Calculated properties

## rhombohedral O6 Rb2 S1 Se1 Zn1 in R-3m
r2SCAN meta-GGA results
remark: doubtful
hole mass (harmonic mean over directions): 9.224 m_e

## MgHgZn2Te4 in P-4m2, -2.25% uniaxial strain along [100]
r2SCAN meta-GGA results
hole mass (harmonic mean over directions): 0.243 m_e
energy relative to the unstrained cell: 2.666 meV/atom
uniaxial stress, positive in tension: -1.214 GPa

## trigonal Al2 B1 N3 in P3m1, P = 8 GPa
DFT (PBEsol) results
hole mass (harmonic mean over directions): 0.870 m_e

## orthorhombic zirconium(IV) oxide in Pbcn
optB88-vdW results
hole mass (harmonic mean over directions): 2.095 m_e